{"compound": "monoclinic S1 Se2 Y2", "space_group": "C2/m", "method": "DFT (r2SCAN)", "remark": "doubtful", "mean electron effective mass [m_e]": 0.43}
{"compound": "monoclinic Cd1 Hg1 S4 Sn2", "space_group": "P2/m", "method": "BLYP", "calculated band gap [eV]": 0.0}
{"compound": "trigonal Cr2 Fe1 O8 Sr1", "space_group": "P-3m1", "system": "+2% uniaxial strain along [11-20], other dimensions held", "method": "HSE12s", "largest spin moment on one atom [μB]": 4.260}
{"compound": "ScCoZn", "space_group": "Imma", "method": "MS-B86bl", "remark": "doubtful: it includes the strain energy of another functional's geometry", "formation energy [eV/atom]": -0.3}